Simulation summary

RuBiPb in Fdd2 by HISS -> volume 23.7 Å³/atom
Zr2Co3Al in P63/mmc by DFT-PBEsol -> volume 13.9 Å³/atom
Ga$_{2}$Mg$_{5}$Bi in I4/mmm by BEEF-vdW -> volume 22.5 Å³/atom
Ta$_{2}$WCo$_{9}$ in P$\bar{3}$m1 by DFT-PBEsol -> volume 11.4 Å³/atom
MgBe$_{2}$P$_{2}$ in P$\bar{3}$m1 by DFT-PBEsol -> volume 14.1 Å³/atom
RaCd2As2 in P-3m1 by DFT-r2SCAN -> volume 28.9 Å³/atom
WMo3Se4Te4 in Cm by rVV10 -> volume 23.8 Å³/atom
Cu$_{3}$Ge in Pm$\bar{3}$m by DFT-r2SCAN -> volume 12.4 Å³/atom